Within ωB97M-V/SMD//B3LYP-D4, the aqueous cleavage of the Si-O bond of the silicon oxynitride cluster model Si(NH2)2(OH)-OSiH3 by two HF (with 3 extra water molecules treated explicitly, 1 mol L⁻¹ preassembled etchant, via an associative pathway) (remark: this method missed its lab check) is found to have an electronic energy of the reactant complex relative to the isolated reactants of -74.5 kJ mol⁻¹, an electronic energy of TS1 (Si–F bond formation and H transfer) relative to the separated reactants of -61.0 kJ mol⁻¹, an electronic energy of intermediate 1 (adduct) referenced to the infinitely separated reactants of -122.7 kJ mol⁻¹, an E_el(TS2, 2 H transfers) − E_el(separated reactants) of -106.5 kJ mol⁻¹, an electronic energy of the second reaction intermediate (adduct) measured from the reactants at infinite separation of -158.0 kJ mol⁻¹ and a relative electronic energy of TS3 (Si-O bond formation with one H transfer) vs. separated reactants of -117.4 kJ mol⁻¹.